Formula, Space group, Case, Theory, Remark, Result
wurtzite SiGe, P63mc, -0.75% uniaxial strain along [1-100], GGA-PBEsol, -, E(ε) − E(0) 0.597 meV per atom; uniaxial stress (tension positive) -1.163 GPa
TiW2Ta2 intermetallic, "Cm, No. 8", -1.2% strain applied along the [001] axis, EAM (force field), -, E(ε) − E(0) 2.240 meV per atom; uniaxial stress (tension positive) -3.593 GPa
tungsten molybdenum sulfide (W3MoS8), "P-6m2, No. 187", "under uniaxial strain of +2.4% in the [0001] direction, other dimensions fixed", GFN1-xTB (tight binding), -, E(ε) − E(0) 2.249 meV per atom; uniaxial stress (tension positive) 1.610 GPa
zirconium titanium oxide (ZrTi3O8), "C222, No. 21", -1.5% strain applied along the [001] axis, PET-OMat-S (machine-learned potential), -, E(ε) − E(0) 1.264 meV per atom; uniaxial stress (tension positive) -2.120 GPa
Pt2Cu3Al5 intermetallic, "P4/mmm, No. 123", "+1.5% biaxial strain parallel to (001), zero out-of-plane strain", PET-OMat-S (machine-learned potential), -, E(ε) − E(0) 5.038 meV per atom; half-trace of the in-plane stress tensor (compression negative) 3.722 GPa
Be4I5Br3, "P1, No. 1", "-1.5% biaxial strain parallel to (001), zero out-of-plane strain", PBE+D3(BJ), -, E(ε) − E(0) 1.223 meV per atom; half-trace of the in-plane stress tensor (compression negative) -0.377 GPa
B3 AlAs, -, "+3% shear, axes [001] and [110]", GFN1-xTB (tight binding), -, E(ε) − E(0) 2.303 meV per atom; shearing stress (τ) 1.135 GPa
CuPt-ordered In2PAs, -, "+3% biaxial strain parallel to (10-10), zero out-of-plane strain", r²SCAN, -, E(ε) − E(0) 21.03 meV per atom; half-trace of the in-plane stress tensor (compression negative) 3.893 GPa
AgInSeTe, "I2_12_12_1, No. 24", (001)-plane biaxial strain: -1.6%, PET-OMAD-S (machine-learned potential), -, E(ε) − E(0) 1.866 meV per atom; half-trace of the in-plane stress tensor (compression negative) -0.620 GPa
CuGaSTe, "I2_12_12_1, No. 24", "-2.4% biaxial strain parallel to (010), zero out-of-plane strain", GGA-PBE, doubtful, E(ε) − E(0) 11.56 meV per atom
zincblende CdTe, -, (001)-plane biaxial strain: +1.2%, SCAN, -, E(ε) − E(0) 1.199 meV per atom; half-trace of the in-plane stress tensor (compression negative) 0.469 GPa
CsCl-type RbI, Pm-3m, -1% biaxial strain in the (001) plane, RPBE, -, E(ε) − E(0) 0.741 meV per atom; half-trace of the in-plane stress tensor (compression negative) -0.233 GPa